First-principles data

Calculations on Gd2TiO5 [P21/c] with DFT (r2SCAN) yield an isochoric specific heat at 298 K of 0.354 J/(g K).
Calculations on GeO [#29] with r²SCAN+rVV10 yield an isochoric specific heat at 298 K of 0.459 J/(g K).
With r²SCAN+rVV10, we obtain for Sr3Se2S [#164] an isochoric specific heat at 298 K of 0.318 J/(g K).
Calculations on RhAs2 [#14] with DFT (r2SCAN) yield an isochoric specific heat at 298 K of 0.272 J/(g K).
Calculations on CrTiF6 [#2] with r²SCAN+U yield an isochoric specific heat at 298 K of 0.757 J/(g K).
With r²SCAN+rVV10, we obtain for BaLaAgS3 [#62] an isochoric specific heat at 298 K of 0.295 J/(g K).
With DFT (r2SCAN), we obtain for skutterudite Sn3Ir2Se3 [#148] an isochoric specific heat at 298 K of 0.194 J/(g K).
With DFT (r2SCAN), we obtain for RbEu3F10 [#225] an isochoric specific heat at 298 K of 0.426 J/(g K).
With DFT (r2SCAN), we obtain for RbScCr2O8 [C2/m] an isochoric specific heat at 298 K of 0.605 J/(g K).
Calculations on Zr2TiNi4Sb4 [#121] with DFT (r2SCAN) yield an isochoric specific heat at 298 K of 0.269 J/(g K).
Calculations on GeS [P63mc] with r²SCAN+rVV10 yield an isochoric specific heat at 298 K of 0.438 J/(g K).
With DFT (r2SCAN), we obtain for Li2C2O4 [#14] an isochoric specific heat at 298 K of 1.20 J/(g K).
With r²SCAN+U, we obtain for CuFeF6 [#148] an isochoric specific heat at 298 K of 0.702 J/(g K).
With DFT (r2SCAN), we obtain for ZrF4 [P42/m] an isochoric specific heat at 298 K of 0.612 J/(g K).
With r²SCAN+U, we obtain for Ba2FeInO5 [Imma] an isochoric specific heat at 298 K of 0.360 J/(g K).
Calculations on Sr3SmRhO6 [#167] with DFT (r2SCAN) yield an isochoric specific heat at 298 K of 0.375 J/(g K).